Calculated properties

According to PBEsol, the (11-20) surface of BaCaAs2 [P-6m2] (9.5 Å film) has a surface energy γ of 0.79 J m⁻².

According to MACE-MPA-0 (machine-learned potential), Pb₅S₃SeTe(100) surface [Imm2] (film thickness 4.3 Å) has a surface energy γ of 0.15 J m⁻².

At the r2SCAN level, Al₂Fe₃B₂(100) surface [Cmmm] (film thickness 7.2 Å) (remark: doubtful) shows a surface energy γ of 2.64 J m⁻².

According to PBEsol, the (10-11) surface of Au6Cu7 [R-3m] (8.4 Å film) has a surface energy γ of 1.31 J m⁻².

At the MACE-MPA-0 (machine-learned potential) level, CoMoVTi(110) surface [F4̄3m] (film thickness 10.5 Å) shows a surface energy γ of 2.37 J m⁻².

According to MACE-MPA-0 (machine-learned potential), the (010) surface of Zr2VN3 [Immm] (8.9 Å film) has a surface energy γ of 1.35 J m⁻².

According to PET-OMat-S (machine-learned potential), Ni₅Ir(010) surface [Cm] (film thickness 6.4 Å) has a surface energy γ of 2.39 J m⁻².

According to HSE06, FeP₄(010) surface [C222₁] (film thickness 10.1 Å) (remark: doubtful: it includes the strain energy of another functional's geometry) has a surface energy γ of 1.84 J m⁻².

At the PBEsol level, Al₂PtBa(001) surface [Cmcm] (film thickness 14.6 Å) shows a surface energy γ of 1.07 J m⁻².

According to PBEsol, HgZrS₂(112̄0) surface [R3̄m] (film thickness 5.4 Å) has a surface energy γ of 0.80 J m⁻².

At the WC level, the (101) surface of Ti4CoPd [P4/mmm] (11.4 Å film) (remark: doubtful: it includes the strain energy of another functional's geometry) shows a surface energy γ of 2.38 J m⁻².

At the r2SCAN level, the (11-20) surface of BaOsF6 [R-3] (11.2 Å film) shows a surface energy γ of 0.26 J m⁻².

According to PET-OMat-S (machine-learned potential), MnK₂H₆(110) surface [Fm3̄m] (film thickness 8.6 Å) has a surface energy γ of 0.16 J m⁻².

At the PBEsol level, MoO₂(311) surface [Fm3̄m] (film thickness 8.9 Å) shows a surface energy γ of 1.99 J m⁻².

According to mBEEF, HgBa₂O₂Br₂(010) surface [C2/m] (film thickness 8.5 Å) (remark: doubtful: it includes the strain energy of another functional's geometry) has a surface energy γ of 0.42 J m⁻².

According to PET-OMAD-S (machine-learned potential), Sn₂Zn₂Ca(100) surface [I4/mmm] (film thickness 4.5 Å) has a surface energy γ of 0.56 J m⁻².

At the r2SCAN level, HfCu₂BaSe₄(100) surface [I222] (film thickness 12.6 Å) shows a surface energy γ of 0.44 J m⁻².

At the HSE06 level, AlCu₁₁(101̄0) surface [P6̄2m] (film thickness 3.8 Å) (remark: doubtful: it includes the strain energy of another functional's geometry) shows a surface energy γ of 1.50 J m⁻².

According to vdW-DF2, PtCoIr₂(110) surface [P4mm] (film thickness 5.7 Å) (remark: doubtful: it includes the strain energy of another functional's geometry) has a surface energy γ of 1.78 J m⁻².

At the PBEsol level, ZnPt₂Fe(110) surface [P4/mmm] (film thickness 3.9 Å) shows a surface energy γ of 2.16 J m⁻².

According to r2SCAN, Pb₂SeTe(100) surface [Pmn2₁] (film thickness 6.8 Å) has a surface energy γ of 0.42 J m⁻².

According to HSE12s, Sn₆Au₂Pd(100) surface [C2/m] (film thickness 10.1 Å) (remark: doubtful: it includes the strain energy of another functional's geometry) has a surface energy γ of 0.64 J m⁻².

According to HSE06, Al₂ZnSc₃(110) surface [P4/mmm] (film thickness 7.0 Å) (remark: doubtful: it includes the strain energy of another functional's geometry) has a surface energy γ of 1.43 J m⁻².

According to r2SCAN, the (101) surface of Ti5ZnSb2 [I4/mcm] (6.9 Å film) has a surface energy γ of 1.66 J m⁻².